DFT results

cubic boron nitride, sulfur–carbon complex (S_N–C_B), charge +1, spin 1/2, about C3v symmetry, nucleus: N with 4 B at 1.53 to 1.58 Å, 4.39 Å from the atom with the most spin, mean of 3 alike / r2SCAN on HSE06 geometries (remark: in a test radical the isotropic part was over 25% off the all-electron value) / isotropic ¹⁴N hfcc: 4.15 MHz / axial part b of the ¹⁴N hyperfine interaction (A∥ = a_iso + 2b): 0.42 MHz